First-principles data

With DD-PBE0 on HSE06 geometries, we obtain for the vanadium interstitial in diamond cubic silicon (space group Fd-3m) (charge 0, spin 5/2, about Td symmetry, nucleus: Si with 4 Si at 2.35 to 2.36 Å, 5.95 Å from the atom with the most spin, mean of 12 alike) (remark: the ground state is unsure) a site spin magnetisation (Voronoi-cell integration) of 0.015 electrons.